Simulation summary

MgY2 (space group I4/mmm), +2.25% biaxial strain in the (100) plane; mTASK; density of states within about 0.2 eV of the Fermi energy 0.875 states/eV per atom; average vF 3.081 10⁵ m/s
SnS2 (tin disulfide) (space group Fd-3m), +2.4% [001]/[110] shear strain; TASK; computed bandgap 2.06 eV; vs measured: SnS2 (P-3m1): band gap 2.22 eV (single crystal, n-type, grown by chlorine vapor transport)
BiAlBa6Sb (space group P-6); vdW-DF-C09; density of states within about 0.2 eV of the Fermi energy 0.945 states/eV per atom
CuSiO3 (copper metasilicate) (space group Pmma), -0.8% isotropic strain within the (001) plane; rev-vdW-DF2 (remark: not the ground state; doubtful: the gap is so narrow that the bands may be inverted); CBM effective mass 2.27 m_0
AuPtTi (space group I4mm); PBEsol+DMFT; largest lasting magnetic moment of any d shell in the paramagnetic regime 0.101 μB; maximum short-time (τ = 0) d-shell moment 1.570 μB; quasiparticle mass enhancement factor m*/mb 1.117
Sb3Ga2P2As3 (space group Cm); PBEsol; mean bond length between the Sb site and its 4 nearest neighbours 2.794 Å
FePt3Pd8 (space group P2/m), on the lattice of FePt3Ni8; r2SCAN; net spin moment 0.48 μB/atom
ReSSe (space group Cm); BEEF-vdW (remark: doubtful: it includes the strain energy of another functional's geometry); formation energy from the elements -0.24 eV atom⁻¹
In5AsAlP7 (space group R3m), -3% biaxial strain in the (0001) plane, other dimensions held; PBEsol; density of states within about 0.4 eV of the Fermi energy 0.160 states/eV per atom; strain-induced change in total energy 25.21 meV per atom; avg. in-plane stress (+ = tension) -5.875 GPa
K2GeBr3Cl2I (space group Cm); PBEsol; CBM effective mass 0.57 m_0
VTaSiC3 (space group P3m1), +0.5% uniaxial strain along [1-100]; CHGNet 0.3.0 (machine-learned potential); V/N 12.0 Å^3/atom
Sc3Ir2Mg3 (space group P-62m); r2SCAN; density of states within about 0.2 eV of the Fermi energy 0.619 states/eV per atom; Hill shear modulus 31.47 GPa; polycrystalline Young's modulus (Hill) 84.68 GPa; C11 130.7 GPa; C12 80.95 GPa; C13 66.35 GPa
Zn4Cd3HgTe8 (space group R3m); GLLB-SC; directional harmonic mean hole mass ⟨1/mh*⟩⁻¹ 0.169 m_0
COSe (space group R3m); DD-PBE0; computed smallest valence-to-conduction band gap at the same k-point 7.464 eV
C4Cl3CoO4Si (space group R3), at a pressure of 1.5 GPa; GLLB-SC; computed bandgap 5.92 eV
HfTaTeSSe2 (space group C2/m); TM; computed bandgap 0.00 eV
MoTa11 (space group Immm); HSE06; V/N 17.9 Å^3/atom
Sn4C3O (space group Cmmm); PBEsol; θD from elastic constants 449.9 K
Pb2Cd2SeTe3 (space group Amm2); MACE-MPA-0 (machine-learned potential); V/N 41.0 Å^3/atom
PbMg5SSe5 (space group R3); HSE06; formation energy from the elements -1.23 eV atom⁻¹
AlNaSiS4 (space group I-4); PBEsol; formation energy from the elements -0.98 eV atom⁻¹
CdPbSeTe (space group P-4m2); HLE17; directional harmonic mean hole mass ⟨1/mh*⟩⁻¹ 0.790 m_0
Ti2SiN (space group R-3m); rev-vdW-DF2; density of states within about 0.2 eV of the Fermi energy 0.667 states/eV per atom; average vF 4.079 10⁵ m/s
Bi2BaS4 (space group Cmcm); PET-MAD-S 1.6 (machine-learned potential); formation energy from the elements -1.07 eV atom⁻¹